DFT results

collision-limit rate theory on PBE0-D3(BJ)//ωB97X-D3(BJ) predicts that the protonolysis reaction RhCl(CO)2(g) + PH3(g) → Rh(PH2)(CO)2(g) + HCl(g) (remark: the same calculation in ωB97M-V missed its lab check on rates; no saddle was found, and the real rate may be far lower; the pair may be trapped as a complex) has a log10 k∞ at 100 °C (upper limit, k∞ in cm³ molecule⁻¹ s⁻¹) of -14.4, a log10 k∞ at 200 °C (upper limit, k∞ in cm³ molecule⁻¹ s⁻¹) of -13.4, a log10 k∞ at 300 °C (upper limit, k∞ in cm³ molecule⁻¹ s⁻¹) of -12.6 and a log10 k∞ at 400 °C (upper limit, k∞ in cm³ molecule⁻¹ s⁻¹) of -12.1.

transition-state theory on r²SCAN+rVV10 predicts that the reaction SiCl4 → SiCl3* + Cl* (dissociative adsorption) on bare α-Al2O3(0001) (calculated in a cell of 1.37 square nanometers) (remark: this method missed its lab check on barriers) has a base-10 log of the elementary-step rate constant, in s⁻¹, from the adsorbed initial state at 300 °C of 5.8 and a base-10 log of the elementary-step rate constant, in s⁻¹, from the adsorbed initial state at 400 °C of 6.8.

r²SCAN ΔSCF gives an In atom (with a share of the trapped electrons; neighbours O at 2.06, 2.13 and 2.15 Å; nearest metal In at 2.84 Å; 3.14 Å from the defect) at interstitial H (charge -1; as a hydroxyl; nearest metals Zn at 2.5 Å, Zn at 2.6 Å, In at 2.7 Å, In at 2.8 Å and In at 3.1 Å) in amorphous In-Ga-Zn-O (In:Ga:Zn = 1:3:6) (remark: not checked against measurements; a learned potential made the glass; metals trap two of the electrons, and in HSE06 such forms are almost never as stable as charge +1; without the cell's charged background, about 0.2 eV higher per unit of positive charge) an In 3d core-level binding energy shift relative to the In average in the defect-free film of -0.14 eV.

HSE06 on r²SCAN geometries predicts that an O atom (bonded to 1 In and 2 Ga; 3.89 Å from the defect) at an O vacancy holding one H (charge -1; as H on metal; the missing O was bonded to 1 In, 2 Ga and 1 Zn; nearest metals Ga at 1.5 Å, Zn at 1.7 Å, In at 2.4 Å, Ga at 2.5 Å and Ga at 2.9 Å) in glassy InGaZnO4 (remark: such values missed their lab check; a learned potential made the glass; it may ionize in a larger cell; metals trap two of the electrons, and in HSE06 such forms are almost never as stable as charge +1) has a C_Q(¹⁷O) of 5.90 MHz.

DFT (r2SCAN) predicts that nitrogen substituting for oxygen near the interface of amorphous HfO2 on amorphous InGaZn4O7 (site with 1 Hf, 1 In and 2 Zn neighbors in amorphous InGaZn4O7, 0.8 Å away from interface 2) (remark: one site in one model; the glass itself may hold the carrier; includes a wider rearrangement of the stack; not converged with the cell's size; the same calculation in HSE06 missed its lab check) has a defect level (+5/+4) above EV of a-InGaZn4O7 of 0.49 eV and a defect level (+4/-1) above EV of a-InGaZn4O7 of 1.17 eV.

HISS gives the Be_Ga-V_As complex in GaAs (gallium arsenide) (total magnetization 1 μB (charge +1) and 0 μB (charge 0), defect in a metastable atomic configuration at charges +1 and 0) (remark: one charge is never the lowest (negative U); such values missed their lab check) a relaxation energy in charge state 0, from the equilibrium geometry of charge state +1 of 0.73 eV.

DD-PBE0 on HSE06 geometries predicts that Ir on Si's site in zinc-blende SiGe (F-43m) (an ordered alloy, charge 0, spin 1/2, about C3v symmetry, nucleus: Ge with 4 Si at 2.40 to 2.41 Å, 6.13 Å from the atom with the most spin, mean of 3 alike) (remark: the isotropic part lacks core polarization) has an isotropic ⁷³Ge hyperfine constant of -8.85 MHz and a uniaxial part (A∥ − A_iso)/2 of the Ge-73 hyperfine tensor of -0.92 MHz.

DFT (r2SCAN) predicts that (001) cleavage through a layer of substitutional V on Mo sites in tetragonal MoSi2 (molybdenum disilicide) (I4/mmm) (C11b structure with 2.44 V atoms per nm² (equivalently 1 per 4 2D primitive cells), neutral cell, separation between planes 1.33 Å apart, both cleavage faces terminated by Si) has a cleavage stress σ at an opening of 2.2 Å (unrelaxed) of 5.04 GPa.

PBE0-D3(BJ)//ωB97X-D3(BJ) gives the Sc(N(CH3)2)2(SiH3) + SiH3N(CH3)2 product channel of the gas-phase Sc(N(CH3)2)3 + Si2H6 reaction (remark: not checked against measurements) an enthalpy of the singlet transition state for step 2 of 2 relative to the separated reactants at 298 K of -21.8 kJ mol⁻¹.

hybrid DFT (HSE06) predicts that a Hf atom (bonded to 1 H at 1.84 Å and 5 O at 1.92 to 2.30 Å; bonded to the added H; 2.0 Å into the amorphous HfO2 from the SiO2/HfO2 interface nearest the channel's lower face) at interstitial H (charge -1; 0.3 Å into the amorphous HfO2 from the SiO2/HfO2 interface nearest the channel's lower face) in a stack of HfO2 on SiO2/Si(110) (remark: one small model of the interface) has a q_IAO(Hf) in the ground state of 1.41 e.

DFT (r2SCAN) gives Zn_i at the 30° Ga-core Shockley partial in cubic GaP (gallium phosphide) (F-43m) (Burgers vector 1/6⟨112⟩, line along ⟨110⟩, glide plane (111), core structure: glide set, with its core atoms paired along the line, one defect per 15.4 Å of line) (remark: this method missed its lab check in Si) a binding energy to the dislocation (positive = attractive) for a mid-gap Fermi level, charge state 0 at the core and +2 in the bulk of 1.59 eV, a binding energy to the dislocation in charge state +2 (positive = attractive) of 1.38 eV, a binding energy to the dislocation in charge state +1 (positive = attractive) of 1.39 eV and a binding energy to the dislocation in charge state 0 (positive = attractive) of 1.65 eV.

r²SCAN+rVV10 predicts that the reaction B2H6 → H* + B2H5* (dissociative adsorption) on clean (111) surface of Pt (cell cross-section 1.07 nm² parallel to the surface) (remark: this method missed its lab check on barriers; no saddle was found) has a ΔE‡ (from the start of the path) of 0.00 eV.

HSE06-D3(BJ)//r²SCAN+rVV10 predicts that the etch step (*N)3SiF + FNO(g) → (*N)2SiF2 + *N(NO) (FNO breaking the Si-N back bond) on amorphous Si3N4 with F and NH surface densities of 4.3 and 4.3 nm⁻², respectively (attack on the 1.77 Å bond of the Si with pre-reaction bonds to F (1.58 Å) and N (1.73, 1.77, 1.80 Å), in a cell of 1.16 nm²) (remark: not checked against measurements; its edge-sharing tetrahedra may be unusually reactive; one patch of a glass that a learned potential made; one site of one small amorphous model; the surface is metastable, as it has a lower form) has a ΔE (separated reactants → product) of -1.25 eV.

r²SCAN+rVV10//rev-vdW-DF2 predicts that the decomposition of surface-bound CH3CH2I to surface-bound C2H5 and I on Mo(110) already carrying 5.3 I adatoms per nm² (1.12 nm² of surface per periodic cell) (remark: the same calculation in rev-vdW-DF2 missed its lab check on clean surfaces' barriers; the layer rearranges into a higher form than its reference, and a lower one may exist) has a reverse activation barrier from the separately adsorbed products of 1.86 eV.

DD-RSH-CAM gives the Pb_Bi defect in tellurobismuthite (bismuth telluride) (remark: this method missed its lab check) a q_max (stable charge states) of 0.00 e and a minimum stable charge state of -1 e.

LDA on PBEsol geometries gives Ta54Al36N10 as a non-crystalline solid (prepared by the melt-quenching technique) (remark: a learned potential made the glass) a density of states at the Fermi level of 0.53 states/(eV atom).